Calculated properties

Crystal & Space group & Theory & Result \\
\hline
orthorhombic La$_{3}$Ag$_{4}$Al$_{4}$ & Immm & DFT-r2SCAN & interband ε2 (0.5 eV) 87; interband ε2 (0.75 eV) 45; interband ε2 (1 eV) 28; interband ε2 (1.25 eV) 19; interband ε2 (1.5 eV) 13; interband ε2 (2 eV) 11 \\
NbAg4Zn5 & P4/mmm & DFT-r2SCAN & interband ε2 (3 eV) 11; interband ε2 (5 eV) 5.7 \\
orthorhombic Hf$_{4}$AlN$_{2}$ & Cmcm & DFT-r2SCAN & interband ε2 (3 eV) 14; interband ε2 (5 eV) 7.7 \\
orthorhombic Ba$_{2}$Zn$_{2}$Sn & Cmmm & DFT-r2SCAN & interband ε2 (3 eV) 8.7; interband ε2 (5 eV) 4.2 \\
SrPt4B4 & I4/m & DFT-r2SCAN & interband ε2 (0.5 eV) 41; interband ε2 (0.75 eV) 43; interband ε2 (1 eV) 32; interband ε2 (1.25 eV) 29; interband ε2 (1.5 eV) 24; interband ε2 (2 eV) 20 \\
tetragonal ordered TaW$_{0.5}$Mo$_{0.5}$ & P4/mmm & DFT-r2SCAN & interband ε2 (3 eV) 18; interband ε2 (5 eV) 21 \\
monoclinic MgCuAl$_{3}$ & P2$_{1}$/m & DFT-r2SCAN & interband ε2 (3 eV) 11; interband ε2 (5 eV) 3.2 \\
Zr4WZn3 & P4/mmm & DFT-r2SCAN & interband ε2 (0.5 eV) 51; interband ε2 (0.75 eV) 36; interband ε2 (1 eV) 32; interband ε2 (1.25 eV) 31; interband ε2 (1.5 eV) 20; interband ε2 (2 eV) 21 \\
tetragonal Au$_{5}$ZnBi & P4/mmm & DFT-r2SCAN & interband ε2 (0.5 eV) 157; interband ε2 (0.75 eV) 111; interband ε2 (1 eV) 62; interband ε2 (1.25 eV) 29; interband ε2 (1.5 eV) 19; interband ε2 (2 eV) 12 \\
Pd6Ga2Al & P42/mnm & DFT-r2SCAN & interband ε2 (0.5 eV) 77; interband ε2 (0.75 eV) 70; interband ε2 (1 eV) 34; interband ε2 (1.25 eV) 19; interband ε2 (1.5 eV) 15; interband ε2 (2 eV) 12 \\
cubic NdMg & Pm$\bar{3}$m & DFT-r2SCAN & interband ε2 (3 eV) 9.5; interband ε2 (5 eV) 6.3 \\
monoclinic Ca$_{2}$Rh$_{2}$As & C2/c & DFT-r2SCAN & interband ε2 (3 eV) 11; interband ε2 (5 eV) 5.3 \\
tetragonal Sc$_{2}$CoIr$_{3}$Si$_{4}$ & P$\bar{4}$m2 & DFT-r2SCAN & interband ε2 (0.5 eV) 63; interband ε2 (0.75 eV) 58; interband ε2 (1 eV) 33; interband ε2 (1.25 eV) 34; interband ε2 (1.5 eV) 22; interband ε2 (2 eV) 15 \\
rhombohedral CaGeSi & R$\bar{3}$m & DFT-r2SCAN & interband ε2 (0.5 eV) 0.15; interband ε2 (0.75 eV) 0.48; interband ε2 (1 eV) 1.6; interband ε2 (1.25 eV) 4.4; interband ε2 (1.5 eV) 6.4; interband ε2 (2 eV) 15 \\
PdAg4 & C2/m & DFT-r2SCAN & interband ε2 (3 eV) 6.0; interband ε2 (5 eV) 3.6 \\
SrSn2 & P63mc & DFT-r2SCAN & interband ε2 (0.5 eV) 2.5; interband ε2 (0.75 eV) 3.2; interband ε2 (1 eV) 4.9; interband ε2 (1.25 eV) 6.0; interband ε2 (1.5 eV) 9.3; interband ε2 (2 eV) 18 \\